First-principles data

[rev-vdW-DF2] Hf/N-terminated HfN(100) with adsorbed HfHF: d(Hf_ads–N_surf), shortest = 2.04 angstrom, shortest bond from adsorbate Hf to surface Hf = 3.09 angstrom, d(F_ads–Hf_surf), shortest = 2.25 angstrom, d(H_ads–Hf_surf), shortest = 2.03 angstrom, intra-adsorbate Hf–F bond length = 2.06 angstrom, intra-adsorbate Hf–H bond length = 2.01 angstrom